Calculated properties

We ran TM on Ru$_{10}$TiTa in Imm2 (remark: doubtful: it includes the strain energy of another functional's geometry) and found that its mixing enthalpy with respect to P$\bar{6}$2m TaRu$_5$ and P$\bar{6}$2m TiRu$_5$ is 2.397 meV per atom.